compound; space group; case; theory; remark; result
BaSr2S3; #15; -; MACE-MPA-0 (machine-learned potential); -; "S-wave velocity of the polycrystalline material 2.784 km/s; Debye temperature from elastic constants 295.8 K"
Ta4ReWMnFe; #25; -; r2SCAN; doubtful; V/N 15.5 Å^3/atom
cesium sodium scandium chloride double perovskite; -; ε_biax = +1% in the (001) plane; HSE06; doubtful; average electron effective mass 2.70 m₀
Pb3Cd2S5; #139; ε_biax = -1.5% in the (100) plane; TASK; -; calculated energy gap 1.39 eV
PdOF3; C2/m; -; MS1; doubtful: it includes the strain energy of another functional's geometry; E_f -0.76 eV/atom
Au2CdSiSeTe3; #1; -; PBEsol; -; average electron effective mass 0.32 m₀
ordered In0.5Ga0.25Al0.25Sb; #38; ε_biax = -0.5% in the (001) plane; r2SCAN; -; "maximum distance from Sb to its first-shell neighbors 2.813 Å; strain along the (001) plane normal 0.493 %"
B8 barium monoxide; -; ε_biax = -3% in the (10-10) plane; r2SCAN; doubtful: two programs disagree under PBEsol; harmonic average of the effective mass of holes over crystal directions 0.951 m₀
wurtzite ZnSe; P63mc; -1.5% uniaxial strain along [1-100]; Stillinger-Weber (force field); -; "elastic strain energy 1.154 meV per atom; stress along the uniaxial loading direction (positive for tension) -1.073 GPa"
YBiO4; I41/amd; -; mBJ; doubtful; harmonic average of the effective mass of holes over crystal directions 1.313 m₀
Sr2La2ZnW2O12; R-3; on the lattice of Ba2La2ZnW2O12; HSE03; -; calculated Eg (direct) 4.449 eV
AgW3; #225; -; PBEsol; -; electronic DOS in a window of about ±0.2 eV centered on the Fermi energy 1.186 states/eV per atom